DFT results

pristine ruthenium (0001) substrate, C atom (bonded to H, 2 C and Mo; one of 5 alike) of intact adsorbed Mo(C6H6)2, adsorption density 0.99 nm⁻² by RPBE ΔSCF on r2SCAN+rVV10 geometries (remark: not checked against measurements; partly dissociated, with a bond stretched by over 18%; at best metastable, as a reacted form is lower) → core-level C 1s binding-energy shift (relative to C bonded to H, 2 C and Mo in gaseous Mo(C6H6)2, after adding the adsorbate-free surface's work function) -0.45 eV
SiO₂/4H-SiC (polar faces, model 4), C atom (bonded to 4 Si at 1.83 to 1.91 Å; 2.7 Å from the defect's centre; 1.4 Å into the 4H-SiC from the interface at the Si face (0001) of 4H-SiC) at a C dangling bond (backed by three Si, a C adatom on the hollow site) (charge -1; 0.4 Å into the amorphous SiO2 from the interface at the Si face (0001) of 4H-SiC) in a stack by HSE06 ΔSCF (remark: atoms' shifts narrowly missed their lab check; one small model of the interface) → C 1s core-level shift (CLS) referenced to the average binding energy inside the 4H-SiC with the defect absent -1.03 eV
bare Mo(110), C atom (bonded to 3 F and C) of intact adsorbed CF3COOH, coverage 0.89 per nm² by r2SCAN ΔSCF on r2SCAN+rVV10 geometries (remark: not checked against measurements) → C 1s core-electron binding energy shift (ΔCEBE) from C attached to 3 F and another C in an isolated CF₃COOH molecule, with the adsorbate-free slab's work function added -2.86 eV, initial-state component of the C 1s binding-energy shift with respect to C bonded to 3 F and another C in the free CF₃COOH molecule (vacuum-referenced by adding the adsorbate-free surface's work function) -0.47 eV, final-state relaxation component of the C 1s chemical shift referenced to C bonded to 3 F and C in the free CF₃COOH molecule after adding the work function of the surface without the adsorbate -2.39 eV
OH-terminated α-cristobalite SiO₂(101) bearing 4.9 single Si–OH groups per square nanometer, C atom (bonded to 2 H, and to O and Si of the surface) of intact adsorbed CH2, adsorption density 0.61 nm⁻² by PBEsol ΔSCF on r2SCAN+rVV10 geometries (remark: not checked against measurements; at best metastable, as a reacted form is lower) → XPS chemical shift of C 1s vs. C bonded to 4 H in CH₄(g) 0.46 eV
amorphous HfO₂ surface at a coverage of 6.7 OH per nm², C atom (bonded to H and 2 C; one of 5 alike) of intact adsorbed PhSH, adsorption density 0.84 nm⁻² by r2SCAN ΔSCF on r2SCAN+rVV10 geometries (remark: not checked against measurements; one small patch, and a learned potential made the glass) → core-level C 1s binding-energy shift (relative to C bonded to H and 2 C in gaseous PhSH, 1.39 and 1.40 Å from its heavy neighbours) -0.66 eV, initial-state part of the C 1s shift (relative to C bonded to H and 2 C in gaseous PhSH, 1.39 and 1.40 Å from its heavy neighbours) 0.47 eV, final-state (screening) part of the C 1s shift (relative to C bonded to H and 2 C in gaseous PhSH, 1.39 and 1.40 Å from its heavy neighbours) -1.13 eV
amorphous Al₂O₃ surface at a coverage of 7.2 OH per nm², C atom (in CO2; bonded to 2 O, and to O of the surface) of reacted CO2 (turned into CHO3 (with OH from the slab, on Al)), adsorption density 0.90 nm⁻² by r2SCAN ΔSCF on r2SCAN+rVV10 geometries (remark: not checked against measurements; one small patch, and a learned potential made the glass; the surface is metastable, as it has a lower form; other products may be lower; less sure, as electrons probably drifted into a level that the hole pulls down) → XPS chemical shift of C 1s vs. C bonded to 2 O in CO₂(g) -2.14 eV, final-state component ΔE_final of the C 1s shift from C bonded to 2 O in CO₂ gas -2.11 eV
pristine iridium (111) substrate, C atom (bonded to 3 H and N; one of 3 alike) of intact adsorbed NMe3, adsorption density 0.98 nm⁻² by PBEsol ΔSCF on r2SCAN+rVV10 geometries (remark: not checked against measurements) → core-level C 1s binding-energy shift (relative to C bonded to 3 H and N in gaseous NMe3, after adding the adsorbate-free surface's work function) -0.46 eV
clean m-ZrO₂(1̄11), C atom (in C5HF6O2; bonded to O and 2 C; one of 2 alike) of reacted hexafluoroacetylacetone (enol) (split into C5HF6O2 (on Zr) and H (on O)), adsorption density 0.75 nm⁻² by PBEsol ΔSCF on r2SCAN+rVV10 geometries (remark: not checked against measurements; other products may be lower; less sure, as electrons probably drifted into a level that the hole pulls down) → C 1s core-level shift vs. gas-phase hexafluoroacetylacetone (reference C bonded to O and 2 C, 1.31, 1.36 and 1.52 Å from its non-H neighbours) -1.47 eV